Simulation summary

We ran r2SCAN on ordered Ge0.5Si0.5O2 [Cmmm] and found that its shear modulus is 183 GPa and its Young's modulus is 452 GPa.
We ran r2SCAN on MoB2O6 [P-1] and found that its shear modulus is 8 GPa and its Young's modulus is 19 GPa.
When Pt3Cd [Pm-3m] is calculated with r2SCAN, the net magnetic moment is 0.00 μB per atom.
When LaY3Hf2Ta2N10 [P1] is calculated with HSEsol, the formation energy is -1.70 eV per atom.
We ran r2SCAN on ordered SrGe0.25Si0.75O4H2 [C2] and found that its formation energy is -2.32 eV per atom.
We ran r2SCAN+rVV10 on a neutral S vacancy in K3Sr5Sm4AsS11 [Pmma] (remark: 4f moments left out) and found that its change of the net moment by a vacancy is 0.96 μB.
When alpha-Zr(21-30) surface is calculated with r2SCAN, the surface energy is 1.81 J/m². As measured, Zr (α (hcp), P63/mmc) has a mean surface energy of 1.9 J/m².
We ran r2SCAN on CoPd2As6 [Pbca] and found that its formation energy is -0.28 eV per atom.
When Tl3Y5O12 [P63mc] is calculated with HSE06, the calculated band gap is 2.69 eV.
We ran r2SCAN+rVV10 on the (11-20) surface of Rb2Na [P63/mmc] (remark: perhaps lowered by a distortion) and found that its surface energy is 0.08 J/m².
When Ni3ZnGa2 [P-3m1] is calculated with r2SCAN, the density is 8.93 g/cm³, the energy above competing phases is 11 meV/atom, the cohesive energy is 3.87 eV/atom and the states at Fermi level is 0.47 per eV per atom.
We ran r2SCAN on Co7Ge [C2/m] and found that its shear modulus is 86 GPa and its Young's modulus is 225 GPa.
When alpha-ZnC2O4·2H2O is calculated with r2SCAN+rVV10, the shear modulus is 17 GPa and the Young's modulus is 44 GPa.
We ran r2SCAN on Cu3ZnInSnO6 [P-6c2] (remark: no self-trapped carrier was found) and found that its electron self-trapping energy is 0.00 eV.
We ran HSE06 on La2O2Te [I4/mmm] and found that its calculated band gap is 2.78 eV.
When AgCuZrTe3 [C2/m] is calculated with r2SCAN+rVV10, the net magnetic moment is 0.00 μB per atom.